DFT results

Task: estimate the WC result for InAs (remark: doubtful).
Answer: highest zone-centre vibration of the computed cell 214.5 cm⁻¹

Task: estimate the PBE+D3 result for AlInN2 in P4/mmm.
Answer: highest zone-centre vibration of the computed cell 636.8 cm⁻¹

Task: estimate the DFT (PBEsol) result for Cu3TaSeS3 in R3m.
Answer: highest zone-centre vibration of the computed cell 410.9 cm⁻¹ and energy of mixing from Cu3TaS4 and Cu3TaSe4 in the P-43m structure -2.935 meV/atom

Q: What does MACE-MPA-0 (machine-learned potential) give for ZnTe?
A: The highest zone-centre vibration of the computed cell is 166.0 cm⁻¹.

Task: estimate the SevenNet-0 (machine-learned potential) result for Zn2Li4SiGeO8 in No. 6.
Answer: highest zone-centre vibration of the computed cell 852.6 cm⁻¹

Q: What does SevenNet-0 (machine-learned potential) give for PdNa2F4 in No. 14?
A: The highest zone-centre vibration of the computed cell is 467.6 cm⁻¹.

Q: What does PET-OMat-S (machine-learned potential) give for AuAg3 in No. 164?
A: The highest zone-centre vibration of the computed cell is 157.2 cm⁻¹ and the energy of mixing from Au and Ag in the P63/mmc structure is -26.25 meV/atom.

Q: What does DFT (PBEsol) give for a 2D sheet of AlB2N3?
A: The highest zone-centre vibration of the computed cell is 1211 cm⁻¹.

Q: What does SevenNet-0 (machine-learned potential) give for Sc2InGa2N5 in Imm2?
A: The highest zone-centre vibration of the computed cell is 559.8 cm⁻¹.

Task: estimate the PET-OMAD-S (machine-learned potential) result for SnGeSeS in No. 38.
Answer: highest zone-centre vibration of the computed cell 240.9 cm⁻¹

Task: estimate the DFT (r2SCAN) result for AlGaAsP in No. 24.
Answer: highest zone-centre vibration of the computed cell 432.3 cm⁻¹ and energy of mixing from GaAlP2 and GaAlAs2 in the P-4m2 structure 3.285 meV/atom

Task: estimate the rev-vdW-DF2 result for WSeS in No. 8.
Answer: highest zone-centre vibration of the computed cell 406.7 cm⁻¹ and energy of mixing from WS2 and WSe2 in the R3m structure -1.972 meV/atom

Task: estimate the DFT (PBEsol) result for Sr2ZrSnO6 in Fm-3m.
Answer: highest zone-centre vibration of the computed cell 828.4 cm⁻¹

Q: What does DFT (PBEsol) give for Al2YLaO6 in No. 155?
A: The highest zone-centre vibration of the computed cell is 754.7 cm⁻¹.

Q: What does GFN1-xTB (tight binding) give for InGaPAs in Cm?
A: The highest zone-centre vibration of the computed cell is 322.9 cm⁻¹.

Q: What does DFT (PBE) give for Li8SO3 in No. 221?
A: The highest zone-centre vibration of the computed cell is 723.4 cm⁻¹.

Task: estimate the DFT (PBE) result for HfZrO4 in I41/a.
Answer: highest zone-centre vibration of the computed cell 692.8 cm⁻¹ and energy of mixing from ZrO2 and HfO2 in the P42/nmc structure 0.660 meV/atom

Task: estimate the DFT (r2SCAN) result for half-Heusler BiPtLa in No. 216.
Answer: highest zone-centre vibration of the computed cell 148.4 cm⁻¹

Q: What does DFT (LDA) give for InAlSc2N4 in No. 25?
A: The highest zone-centre vibration of the computed cell is 674.7 cm⁻¹.

Task: estimate the DFT (PBE) result for GaAlSb2 in No. 115.
Answer: highest zone-centre vibration of the computed cell 315.8 cm⁻¹ and energy of mixing from GaSb and AlSb in the F-43m structure 3.558 meV/atom

Q: What does DFT (PBEsol) give for zinc-blende HgSe in No. 216?
A: The highest zone-centre vibration of the computed cell is 166.2 cm⁻¹.

Task: estimate the WC result for GaTlTeSe in No. 46.
Answer: highest zone-centre vibration of the computed cell 253.0 cm⁻¹

Task: estimate the DFT (PBE) result for a sheet of Pb2Pt2S3Se5.
Answer: highest zone-centre vibration of the computed cell 308.1 cm⁻¹

Q: What does DFT (r2SCAN) give for CuAu-ordered AlGaN2 in P-4m2?
A: The highest zone-centre vibration of the computed cell is 720.4 cm⁻¹ and the energy of mixing from AlN and GaN in the F-43m structure is 0.571 meV/atom.